First-principles data

When AgCu2NbSe4 (space group P-42m) is calculated with r2SCAN+rVV10, the net spin moment is 0.00 μB/atom.
We ran DFT (r2SCAN) on MgCdSe2(001) surface (space group P-4m2) and found that its surface energy σ is 0.53 J m-2.
When Mn7Pt9(112) surface (space group I4/mmm) is calculated with DFT (r2SCAN), the surface energy σ is 2.00 J m-2.
When TlBiF4(001) surface (space group P21/m) is calculated with DFT (r2SCAN), the IP is 6.38 eV.
We ran perturbation theory (r2SCAN) on Sr4Se3S (space group R-3m) and found that its ion-clamped dielectric constant passed to AMSET is 4.6.
We ran DFT (r2SCAN) on Y2ZrO5 (space group C2/c) and found that its static relative permittivity is 43.4.
When alpha-strontium metasilicate(10-1) surface is calculated with DFT (r2SCAN), the surface energy σ is 0.73 J m-2.
When TlIn3Se4(110) surface (space group I422) is calculated with r2SCAN+rVV10, the IP is 4.50 eV.
When TaCoP(013) surface (space group Pnma) is calculated with DFT (r2SCAN), the surface energy σ is 2.22 J m-2.
We ran DFT (r2SCAN) on Li2HgSiO4 (space group I-42m) and found that its shear modulus G is 43 GPa and its modulus of elasticity in tension is 112 GPa.
We ran r2SCAN+U on In3CrO6 (space group Ia-3) and found that its volume per atom is 12.3 Å3/atom.
We ran r2SCAN+rVV10 on defect chalcopyrite cadmium indium selenide and found that its D_calc is 5.46 g/cc, its decomposition energy ΔEd (compound minus competing phases) is -25 meV/atom and its cohesive energy of the solid is 3.20 eV/atom. As measured, CdIn2Se4 (I-4) has a density of 5.54 g/cm³ (β).